Simulation summary

* InGaZnO4 [P2/m], Mn on Ga's site, with its cations ordered, net spin 4 μB at charge 0 and 5 μB at charge -1: DFT-HSE06 (remark: such energies were too low in their lab check) vertical excitation energy from the defect level to the CBM, initial charge state -1 1.58 eV, vertical emission energy for radiative capture of a hole by the defect in charge state -1 1.44 eV
* monoclinic hafnium oxide [P2₁/c, #14], Cd_Hf defect, net spin 1 μB at charge +1 and 0 μB at charge 0: HISS (remark: the same atoms are lower as another defect; the host also self-traps holes; such values missed their lab check) vertical photoionization energy for hole emission from charge state +1 2.59 eV
* beta-silicon nitride, Agᵢ defect, net spin 1 μB at charge -2 and 0 μB at charge -3: DFT-HSE06 (remark: one charge is never the lowest (negative U); such energies were too low in their lab check) vertical excitation energy from the defect level to the CBM, initial charge state -3 1.31 eV, vertical emission energy for radiative capture of a hole by the defect in charge state -3 4.46 eV
* 4H-silicon carbide, V_C defect, on the quasi-cubic site of C, net spin 1 μB at charge -1 and 0 μB at charge -2: DFT-r2SCAN (remark: one charge is never the lowest (negative U); this level is far from its measurements; such energies were too low in their lab check) vertical excitation energy from the defect level to the CBM, initial charge state -2 0.82 eV, vertical emission energy for radiative capture of a hole by the defect in charge state -2 1.79 eV
* GaN (gallium nitride), Wᵢ defect, net spin 1 μB at charge +3 and 2 μB at charge +2, in a metastable form at charge +2: DFT-r2SCAN (remark: such energies were too low in their lab check) vertical excitation energy from the defect level to the CBM, initial charge state +2 1.47 eV, vertical emission energy for radiative capture of a hole by the defect in charge state +2 0.90 eV